{"formula": "complex of the products Ga(N(CH3)2)F2 and Al(N(CH3)2)2F formed in the gas-phase ligand exchange of GaF3 with Al(N(CH3)2)3", "case": "singlet", "xc": "ωB97X-D3(BJ)", "aluminum–fluorine distance for the bond that the reaction forms [angstrom]": 1.67, "Mayer bond order of the Al–F bond formed in the reaction": 1.11}